First-principles data

Crystal	Space group	Functional	Result
hexagonal LiPd	P-6m2	r²SCAN, harmonic	frequency of the lowest-lying optic mode at the Brillouin-zone centre (r²SCAN, imaginary taken as negative) 190 cm^-1; largest vibrational wavenumber at the Brillouin-zone centre (r2SCAN, LO shift omitted) 397 cm^-1; minimum r2SCAN phonon frequency at cell-doubling zone-boundary points (negative if imaginary) 49 cm^-1; frequency of the most unstable phonon mode from r2SCAN (negative, or 0 if all modes are stable) 0 cm^-1; maximum phonon frequency (r2SCAN) 458 cm^-1; r2SCAN phonon frequency averaged over all modes 231 cm^-1
monoclinic Cu₁₀In₇	C2/m	r²SCAN, for the best-conducting or the mean polarisation	lowest plasmon excitation energy (polarization-averaged or polarized along the best-conducting direction) 12.63 eV
beta-sodium metaaluminate	-	r²SCAN	net spin moment 0.0 μ_B/atom
GaAlN2	P3m1	first-order quasi-harmonic phonons in HSE06 (with r²SCAN's k-mesh correction)	HSE06 equilibrium volume at 300 K with phonon contributions 10.97 Å³ per atom; fraction of the positive expansion contribution compensated by NTE modes (mode Grüneisen parameter γi < 0) at 300 K, calculated with HSE06 0.00 %